Calculated properties

formula, space group, system, theory, remark, result, lab value
MgRuNi2C, P4/mmm, -, PET-OMat-S (machine-learned potential), -, bulk modulus K 185 GPa, -
SrMg2P2, P-3m1, -, AM05, -, computed lowest direct bandgap 2.192 eV, -
zinc-blende ZnO, -, biaxially strained by +0.8% in the (110) plane, PBEsol, -, energy difference ΔE with respect to the unstrained lattice 0.655 meV per atom; ⟨σ_∥⟩ (tension positive) 1.724 GPa, -
Ag2Hf2NbPO10, C2, -, TM, -, E_form -2.4 eV per atom, -
MgTi2Cr, P4/mmm, -, SevenNet-0 (machine-learned potential), without LO-TO splitting, highest optical phonon frequency at Γ 287 cm^-1, -
Y2ScAg3, P4/mmm, -, PET-OMAD-S (machine-learned potential), -, E_form -0.3 eV per atom, -
AlAsO4, I-4, -, HSE06+BSE, -, E_B of the lowest-lying direct exciton 1.904 eV; lowest bright exciton energy 5.492 eV; refractive index n at 589 nm with electron-hole interaction 1.591, "AlAsO4 (trigonal, P3121): refractive index 1.596 (at 589.6 nm)"
CaZn4O5, C2/m, -, SCAN+rVV10, -, computed lowest direct bandgap 1.970 eV, -
AlMo5, Cmmm, -, PBEsol, -, DOS within ~0.2 eV of E_F 0.790 states/eV per atom; VRH shear modulus G 95.97 GPa; E_VRH 253.9 GPa; Poisson's ratio (Hill) 0.323; longitudinal wave velocity of the polycrystalline aggregate 6.302 km s⁻¹; transverse acoustic velocity v_T in polycrystalline form 3.222 km s⁻¹, -
Zr2PSe2, C2/m, -, HSE06+D3(BJ), -, computed energy band gap 0.0 eV, -
YSbOS2, P4/nmm, -, rMS-RPBEl, doubtful: it includes the strain energy of another functional's geometry, E_form -1.6 eV per atom, -
Sc3FeO, Pm-3m, -, BEEF-vdW, -, DOS within ~0.2 eV of E_F 1.045 states/eV per atom; spin polarization around the Fermi energy 22.96 %; largest atomic spin magnetic moment 2.418 μ_B, -